monoclinic ZrO2 [P21/c], Ta at the Zr position paired with Cl at the O position, charge -1, spin 1/2, on the O site with 3 Zr at a mean 2.09 Å, about C1 symmetry, nucleus: O with 3 Zr at 2.04 to 2.15 Å, 3.44 Å from the atom with the most spin
functional: DD-PBE0 on HSE06 geometries
remark: this charge is never the stable one; the sign means little, as η is near 1
¹⁷O quadrupole coupling constant: -0.58 MHz

bare m-HfO2(-111) surface, C atom (in C4H10Ga; bonded to 3 H and C; 2.2 Å above the adsorbate-free surface's top heavy atom) of the adsorbed product of the step GaEt3 → GaEt2* + Et*, coverage 0.76 × 10¹⁴ cm⁻²
functional: r2SCAN on r2SCAN+rVV10 geometries
remark: the product may have lower forms
ground-state partial charge on C from Bader analysis: 0.05 e
final-state Bader charge of C, including the core-hole charge: -1.07 e
increase in the adsorbate's Bader electron population with the core hole (an overestimate of the charge transfer): 0.13

wurtzite AlN, Ir at the Al position, net magnetization 1 μB (q = -3), 0 μB (q = -4)
functional: DD-r2SCAN
remark: an unsure charge correction
(4-/3-) level relative to the valence band maximum: 6.16 eV
(4-/3-) level's depth below the conduction band minimum: 0.48 eV

ordered Hf0.5Zr0.5O2 [Pc], Hf vacancy paired with W at the Hf position, polar orthorhombic phase, Hf and Zr in alternate (001) planes, charge -1, spin 1/2, about C1 symmetry, nucleus: Zr with 7 O at 2.03 to 2.30 Å, 4.17 Å from the atom with the most spin
functional: DD-PBE0 on HSE06 geometries
remark: this charge is never the stable one; the isotropic part is numerically unsure by about 3 MHz; the isotropic part lacks core polarization
isotropic component of the ⁹¹Zr hyperfine tensor: -15.6 MHz

initially bare Ag(100), after adsorbing 3.0 F per nm², reaction 1/2 F2(g) → F(surface), 1.33 nm² cell
functional: rev-vdW-DF2//r2SCAN+rVV10
remark: r2SCAN+rVV10 missed its lab check
integral reaction energy at this coverage, averaged from zero coverage: -2.65 eV
interval-averaged reaction energy (coverage from 0.8/nm² to the current coverage): -2.65 eV

initially adsorbate-free Mo(110) slab with Br added at an areal density of 7.2 nm⁻², recoil ejection of MoBr2 from the surface, MoBr2 with its shared ligands kicked outward normal to the surface, its Mo bonded to 10 surface Mo atoms and its Br atoms making 4 bonds to surface Mo, Mo 2.08 Å under the uppermost atom, 0.84 nm², 0 K, one run at 9.642 eV recoil
functional: r2SCAN molecular dynamics
potential energy gain after 21.74 fs: 1.38 eV
potential energy gain after 43.38 fs: 2.99 eV
potential energy gain after 67.98 fs: 4.45 eV
potential energy gain after 95.99 fs: 5.85 eV
potential energy gain after 130.53 fs: 7.09 eV
potential energy gain after 178.53 fs: 8.02 eV

amorphous oxide of In and Zn in the atomic ratio 1:3, O atom (bonded to 4 Zn; to 5 Zn without the defect; 2.29 Å from the defect) at an O vacancy (charge +2; the missing O was bonded to 4 Zn; nearest metals Zn at 1.8 Å, Zn at 1.9 Å, Zn at 2.0 Å, Zn at 2.1 Å and Zn at 3.0 Å)
functional: r²SCAN
remark: such values missed their lab check; a learned potential made the glass
C_Q (e²qQ/h) of ¹⁷O: -2.71 MHz
quadrupolar asymmetry parameter η_Q: 0.71

an extra Na atom in amorphous Ti35Al15N50, relaxed from the largest voids, mean over sites
functional: r²SCAN
remark: a learned potential made the glass
QTAIM charge of Na at the equilibrium position: 0.81 e
Bader atomic volume of Na in the relaxed resting position: 7.2 Å3
local moment on the Na atom at its resting site: 0 Bohr magnetons
nearest-neighbor distance of Na in the relaxed structure: 2.26 Å

hydroxylated, reconstructed tetragonal SrTiO3(001) with a SrO termination, twofold Sr-bridging OH and lattice OH, following replacement of 6.6 OH per nm² by Br, removal of one surface atom as SrBr2(g), lateral cell area of 1.21 nm²
functional: RPBE//r2SCAN+rVV10
remark: not checked against measurements; a rebuilt layer, which a real surface needn't reach; an upper bound
ΔE_removal at the most favorable site found, with any ligands drawn from the surface: 1.69 eV

Al2O3 on (0001)-oriented GaN, added O atom (bonded to 3 Ga at 1.91 Å; 1.2 Å into the GaN from the interface at the N face (000-1) of GaN) at an N dangling bond (backed by three Ga) with O in place of the N (charge 0; 1.2 Å into the GaN from the interface at the N face (000-1) of GaN) in a stack
functional: r2SCAN ΔSCF on HSE06 geometries
remark: atoms' shifts narrowly missed their lab check; one small model of the interface; the glass has partly ordered; includes this model's interface dipole
O 1s XPS peak shift toward higher binding energy from the average position inside the amorphous Al2O3 before the defect is introduced: -0.33 eV

amorphous oxide of Ga and Zn in the atomic ratio 5:1, Ga atom (neighbours O at 1.83, 1.86, 1.90 and 1.93 Å; nearest metal Ga at 2.95 Å; 3.47 Å from the defect) at interstitial H (charge +1; as a hydroxyl; nearest metals Ga at 2.4 Å, Ga at 2.5 Å, Ga at 2.9 Å, Ga at 3.1 Å and Zn at 3.3 Å)
functional: LAK ΔSCF on r2SCAN geometries
remark: not checked against measurements; a learned potential made the glass; without the cell's charged background, about 0.2 eV higher per unit of positive charge
Ga 2p XPS binding energy shift vs. the mean over Ga atoms in the defect-free film: 0.70 eV

amorphous In-Zn oxide (In:Zn = 1:1), Zn atom (bonded to 3 O; to 4 O without the defect; 1.42 Å from the defect) at an O vacancy (charge 0; the missing O was bonded to 1 In and 2 Zn; nearest metals Zn at 1.4 Å, Zn at 1.7 Å, In at 1.9 Å, Zn at 3.4 Å and Zn at 3.5 Å)
functional: HSE06 on r2SCAN geometries
remark: such values missed their lab check; a learned potential made the glass; the sign means little, as η is near 1
electric quadrupole interaction constant C_Q(⁶⁷Zn): -16.2 MHz